Calculated properties

Crystal; Space group; System; Theory; Remark; Result
MgRhIn2; Cmcm, orthorhombic; neutral N in an interstitial position (N_i), 24-atom cell; optB88-vdW; -; density of states within about 0.4 eV of the Fermi energy 0.380 states/eV per atom
Sr2Pd5Au5; Pmmm, orthorhombic; substitutional Ag impurity at the Au site (AgAu) (12-fold site), 1 in 10; r²SCAN+SOC; -; density of states within about 0.4 eV of the Fermi energy 0.417 states/eV per atom
Ta4VMoC4; P-1; Zr substituting for Ta (site 2 of 2), 1 in 12; r²SCAN+SOC; -; density of states within about 0.4 eV of the Fermi energy 0.522 states/eV per atom
Nb3In; Pm-3n, cubic; substitutional Cr impurity at the Nb site (CrNb), 1 in 24; HSE03; -; "density of states within about 0.4 eV of the Fermi energy 0.878 states/eV per atom; spin polarisation in the vicinity of the Fermi level -1.47 %; largest atomic spin magnetic moment 3.844 μB"
Zr3AlC2 MAX phase; -; -; optB88-vdW; -; density of states within about 0.4 eV of the Fermi energy 0.324 states/eV per atom
YRh2GaSi; P4/nmm, tetragonal; -; vdW-DF3-opt2; -; density of states within about 0.4 eV of the Fermi energy 0.577 states/eV per atom
HfTi2Te6; P-31m, trigonal; -; r²SCAN+D3(BJ); -; "density of states within about 0.4 eV of the Fermi energy 0.443 states/eV per atom; enthalpy of mixing ΔH_mix from the P-3m1 end members TiTe2 and HfTe2 10.17 meV/atom"
BaLaO; P4/nmm; neutral O vacancy, 24-atom cell; HSEsol; -; density of states within about 0.4 eV of the Fermi energy 0.991 states/eV per atom
rock-salt GaTe; -; -; r²SCAN-L; doubtful; density of states within about 0.4 eV of the Fermi energy 0.479 states/eV per atom
CaZrP2; R-3m, rhombohedral; substitutional Ti impurity at the Zr site (TiZr), 1 in 7; v2-sregTM; -; density of states within about 0.4 eV of the Fermi energy 0.171 states/eV per atom
InGa5Bi6; C2/m, monoclinic; -; r²SCAN; doubtful; density of states within about 0.4 eV of the Fermi energy 0.444 states/eV per atom
BaAg2ZnF8; P-1, triclinic; -; optB88-vdW; -; density of states within about 0.4 eV of the Fermi energy 0.397 states/eV per atom
PtAu15; P-6m2, hexagonal; substitutional Zn impurity at the Au site (ZnAu) (site 2 of 5), 6.67% Zn; r²SCAN; -; density of states within about 0.4 eV of the Fermi energy 0.292 states/eV per atom
MgY2CoC; P4/mmm, tetragonal; substitutional Pd impurity at the Co site (PdCo), 16.7% Pd; HSE06; -; density of states within about 0.4 eV of the Fermi energy 0.453 states/eV per atom
Mg3YRhNi7; Cm, monoclinic; -; PBEsol; -; density of states within about 0.4 eV of the Fermi energy 0.920 states/eV per atom
CaYPd6; P4/mmm, tetragonal; -; r²SCAN-L; -; density of states within about 0.4 eV of the Fermi energy 0.700 states/eV per atom
T2-Ta5B2Si; -; neutral B-on-Si antisite defect (BSi), 32-atom cell; HSE06; -; density of states within about 0.4 eV of the Fermi energy 0.294 states/eV per atom
ordered Ta0.4Nb0.6Ru; P2/m, monoclinic; -; HSE06; -; density of states within about 0.4 eV of the Fermi energy 0.432 states/eV per atom
Hf3Ti2C2N3; R-3m, rhombohedral; neutral vacancy on the N sublattice (VN) (next to 6 Hf), 40-atom cell; GAM; -; density of states within about 0.4 eV of the Fermi energy 0.314 states/eV per atom
Nb5MoC3N3; P3m1, trigonal; -; r²SCAN; -; density of states within about 0.4 eV of the Fermi energy 0.367 states/eV per atom
Zr2Cu2GeSiSb2; P-4m2, tetragonal; -; r²SCAN+D3(BJ); -; density of states within about 0.4 eV of the Fermi energy 0.222 states/eV per atom
Cr2Ti2WC5; R-3m; Mo substituting for W, 1 in 4; vdW-DF2; -; "density of states within about 0.4 eV of the Fermi energy 0.541 states/eV per atom; spin polarisation in the vicinity of the Fermi level 23.08 %; total spin moment m_s of the cell 9.927 μB; largest atomic spin magnetic moment 1.365 μB"
Sc15Mo3N17F; P1, triclinic; -; HSE06; -; density of states within about 0.4 eV of the Fermi energy 0.218 states/eV per atom
La5Zn2Sn; I4/mcm, tetragonal; -; MS-PBEl; -; density of states within about 0.4 eV of the Fermi energy 1.160 states/eV per atom